DFT results

crystal, system, method, remark, result
reactant complex of the gas-phase protolysis TaH3Cp2 + CH3C(O)OH → TaH2(CH3C(O)O)Cp2 + H2, spin multiplicity 1, ωB97M-V//ωB97X-D3(BJ), not checked against measurements, enthalpy change from the free reactants at 298 K -37.6 kJ mol⁻¹
amorphous 1:1:4 indium-gallium-zinc oxide, "Ga atom (with a share of the trapped electrons; neighbours O at 1.93, 2.01, 2.01 and 2.08 Å; nearest metal Ga at 2.65 Å; 1.6 Å from the defect) at an O vacancy (charge 0; the missing O was bonded to 2 Ga and 2 Zn; nearest metals Ga at 1.5 Å, Ga at 1.6 Å, Zn at 2.5 Å, Zn at 2.8 Å and Zn at 3.3 Å)", HSE06 ΔSCF on r²SCAN geometries, not checked against measurements; a learned potential made the glass; includes a lasting rearrangement of the glass, "E_B(Ga 2p) − ⟨E_B(Ga 2p, defect-free film)⟩ -0.19 eV"
Ga₂O₃ in the amorphous phase, "O atom (bonded to 3 Ga; 3.06 Å from the defect) at interstitial H (charge -1; as a hydroxyl; nearest metals Ga at 2.4 Å, Ga at 2.4 Å, Ga at 2.6 Å, Ga at 2.6 Å and Ga at 2.6 Å)", HSE06 on r²SCAN geometries, such values missed their lab check; a learned potential made the glass; metals trap two of the electrons; includes a lasting rearrangement of the glass, ¹⁷O QCC (C_Q) 6.17 MHz
(010) YF₃, "ligand transfer F* + HCl → Cl* + HF, which hands Cl to a top Y atom (originally bonded to 8 F), A = 1.66 nm² per surface cell", rev-vdW-DF2//r²SCAN+rVV10, r2SCAN+rVV10 missed its lab check on barriers; a lower path may exist, E(TS) − E(adsorbed state) 0.54 eV; transition-state energy vs. reactants at infinite separation 0.13 eV; transition-state energy relative to the adsorbed products 0.33 eV
the reaction TiBr4* → TiBr3* + Br* on Si-terminated C54-TiSi2(111) precovered with 17.6 H per nm², 1.36 nm² cell, RPBE//rev-vdW-DF2, the layer has a lower arrangement that the search missed; the surface itself rearranges; the search may have missed a lower arrangement of the layer; may include a further rebuilding of the surface; it binds differently on the clean surface, "ΔΔE_TS (covered − clean, each vs. gas phase) 0.86 eV"
AlAs(110) clean surface, "neutral In atom on Al's site, lateral cell area of 1.36 nm²", RPBE//r²SCAN+rVV10, r2SCAN+rVV10 missed its lab check, "E_seg (layer 6 → top layer), negative if favorable -0.43 eV; total-energy difference E_2nd layer − E_6th layer -0.09 eV; segregation energy from the sixth atomic layer to the third atomic layer, negative if favourable -0.02 eV; ΔE(6→4), negative when favorable -0.01 eV"
the aqueous cleavage of the Si-F bond of Si(SiH3)3-F (a cluster model of silicon after a halogen's etch) by water, "1 further explicit water, in pure water, an alternative to the lowest path found, associative path", ωB97M-V/C-PCM//B3LYP-D4, this method missed its lab check, Gibbs free energy barrier at 25 °C (largest rise from the reactants or any preceding minimum) 115.3 kJ mol⁻¹
fluorinated m-ZrO₂ (001) bearing 7.5 bridge-bonded F per nm², "recoil ejection of ZrF from the surface, kick along the outward surface normal applied to ZrF as a unit, bridging ligands included, 4 Zr-O, 1 Zr-F and 1 F-Zr surface bonds, Zr 1.14 Å beneath the topmost atom, 1.07 nm² supercell, T = 0 K", r²SCAN+rVV10 on r²SCAN geometries, not checked against measurements, energy cost of removing a neutral ZrF group with both fragment and surface held rigid 20.24 eV